{"compound": "Co_1 on Cu(100)", "method": "transition-state theory on PBEsol with r2SCAN+rVV10's prefactor", "remark": "the same calculation in r2SCAN+rVV10 missed its lab check on barriers; the prefactor is assumed, and may be tenfold off", "surface exchange rate per path for the adatom at 25 °C [s⁻¹]": 0.044, "surface exchange rate per path for the adatom at 100 °C [s⁻¹]": 28, "surface exchange rate per path for the adatom at 250 °C [s⁻¹]": 43000, "surface exchange rate per path for the adatom at 400 °C [s⁻¹]": 2.5e+06}